According to r²SCAN, complex of one Ru atom on an Si site and one Si vacancy in Ru2Si (Pnma) (remark: not checked against measurements; its lowest form is Ru vacancy plus 2 × Ru on Si's site; a lower path may exist) has an activation volume of migration along the c axis of 6.9 Å³, a ν* (Vineyard), ∥ c of 150 THz and a modulus of the saddle-point imaginary phonon frequency for c-axis migration of 5.4 THz.